Simulation summary

Within DFT (PBEsol), monoclinic ordered Ge0.5Si0.5O2 (P2_1) ((001) in-plane biaxial strain of -0.8%) is found to have a longest distance from Ge to its first shell of neighbours of 1.755 Å and a strain normal to the (001) plane of 0.061 %.
PdNiGe2 (Pmn21) (-0.5% uniaxial strain along [100]) was studied in DFT (PBEsol), where its longest distance from Ge to its first shell of neighbours equals 2.877 Å and its mean transverse strain equals 0.224 %.
Within DFT (PBEsol), Ti4Si3Ge (P2/m) (+2.4% biaxial strain in the (001) plane) is found to have a longest distance from Ge to its first shell of neighbours of 3.021 Å and a strain normal to the (001) plane of -2.173 %.
Within DFT (PBEsol), monoclinic IrNi3GeSi3 (Pm) ((001) in-plane biaxial strain of +0.75%) is found to have a longest distance from Ge to its first shell of neighbours of 2.772 Å and a strain normal to the (001) plane of -0.760 %.
monoclinic TiMoGeSi3 (C2) ((001) in-plane biaxial strain of -2.25%) was studied in DFT (PBEsol), where its longest distance from Ge to its first shell of neighbours equals 2.717 Å and its strain normal to the (001) plane equals 1.333 %.
orthorhombic ordered Sn0.5Ge0.5ScSbS4 (C222) was studied in DFT (PBEsol), where its longest distance from Ge to its first shell of neighbours equals 2.813 Å.
MoGeSi (Cmcm) was studied in DFT (PBE), where its longest distance from Ge to its first shell of neighbours equals 2.752 Å.
Within DFT (PBEsol), Ge3Si3N8 (Pm) (at 2 GPa) is found to have a longest distance from Ge to its first shell of neighbours of 1.852 Å and a change in volume of -0.922 %.
Ge3Si5 (Cm) (at 2 GPa) was studied in DFT (r2SCAN), where its longest distance from Ge to its first shell of neighbours equals 2.425 Å and its change in volume equals -2.133 %.
TiTaGe2 (Pmm2) was studied in DFT (PBEsol), where its longest distance from Ge to its first shell of neighbours equals 3.033 Å.
Within rev-vdW-DF2, monoclinic ordered Sn0.75Ge0.25O (C2/m) ([001] axis strained uniaxially by +3%) is found to have a longest distance from Ge to its first shell of neighbours of 1.982 Å and a mean transverse strain of -0.255 %.
Within DFT (PBE), orthorhombic ordered Sn0.5Ge0.5HfO4 (Cmm2) is found to have a longest distance from Ge to its first shell of neighbours of 1.953 Å.
monoclinic ordered PdSi0.25Ge0.75 (Pm) (external pressure of 5 GPa) was studied in DFT (r2SCAN), where its longest distance from Ge to its first shell of neighbours equals 2.859 Å and its change in volume equals -3.200 %.
Within PBE+D3(BJ), monoclinic Sn2GeSe6 (C2/m) ((001) in-plane biaxial strain of +2.4%) is found to have a longest distance from Ge to its first shell of neighbours of 2.652 Å and a strain normal to the (001) plane of -1.817 %.
Within DFT (PBE), monoclinic ordered NiSi0.25Ge0.75 (Pm) ((001) in-plane biaxial strain of -1%) is found to have a longest distance from Ge to its first shell of neighbours of 2.812 Å and a strain normal to the (001) plane of 0.989 %.
orthorhombic Ti2GeO6 (C222) ([100] axis strained uniaxially by +2.4%) was studied in DFT (PBEsol), where its longest distance from Ge to its first shell of neighbours equals 1.744 Å and its mean transverse strain equals -0.925 %.
Within DFT (PBEsol), orthorhombic Pd5PtGe3 (Amm2) ((001) in-plane biaxial strain of -3%) is found to have a longest distance from Ge to its first shell of neighbours of 2.828 Å and a strain normal to the (001) plane of 4.644 %.
Within DFT (PBE), Li8SiGeO8 (Amm2) (+0.5% uniaxial strain along [010]) is found to have a longest distance from Ge to its first shell of neighbours of 1.792 Å and a mean transverse strain of -0.115 %.
Within DFT (r2SCAN), orthorhombic ordered Si0.375Ge0.625 (Pmm2) ((100) in-plane biaxial strain of +0.75%) is found to have a longest distance from Ge to its first shell of neighbours of 2.459 Å and a strain normal to the (100) plane of -0.304 %.
Within DFT (PBEsol), orthorhombic TiGeSi (Fdd2) is found to have a longest distance from Ge to its first shell of neighbours of 2.813 Å.
monoclinic CoPt3GeSi3 (Pm) ([100] axis strained uniaxially by +0.75%) was studied in DFT (PBE), where its longest distance from Ge to its first shell of neighbours equals 2.672 Å and its mean transverse strain equals -0.265 %.
alpha-germanium monosulfide ((100) in-plane biaxial strain of +2%) was studied in rev-vdW-DF2, where its longest distance from Ge to its first shell of neighbours equals 2.485 Å and its strain normal to the (100) plane equals -0.900 %.
Within rev-vdW-DF2, orthorhombic ordered GeS0.5Se0.5 (Pmn2_1) ((010) in-plane biaxial strain of -3%) is found to have a longest distance from Ge to its first shell of neighbours of 2.623 Å and a strain normal to the (010) plane of 0.945 %.
Within DFT (PBEsol), monoclinic GeSiN2O (Cc) ([010] axis strained uniaxially by -2%) is found to have a longest distance from Ge to its first shell of neighbours of 1.827 Å and a mean transverse strain of 0.249 %.